Simulation summary

r²SCAN+U gives hexagonal MnV$_4$O$_5$ (#194) a net moment of 0.00 μB/atom.
r²SCAN+rVV10 gives rhombohedral Nb$_3$SbS$_6$ (#160) a density of 4.75 g/cm³, an energy above competing phases of 1 meV/atom, a cohesive energy of 5.28 eV/atom and a states at Fermi level of 0.30 per eV per atom.
r²SCAN gives monoclinic Zn$_2$BeO$_3$ (#9) a calculated band gap of 2.61 eV.
HSE gives trigonal CoF$_2$ (#162) a net moment of 0.33 μB/atom.